First-principles data

Calculations on the reaction SiH<sub>4</sub>* + F* → SiH<sub>3</sub>* + HF* on Rh(111) precovered with 11.9 F per nm² (1.01 nm² cell) with r²SCAN+rVV10//rev-vdW-DF2 (remark: the same calculation in rev-vdW-DF2 missed its lab check on clean surfaces' barriers; it may split as it lands; a lower path, on which other bonds change too, may exist; the slab's lower magnetic state isn't used) yield an activation barrier from the separately adsorbed reactants of 0.73 eV.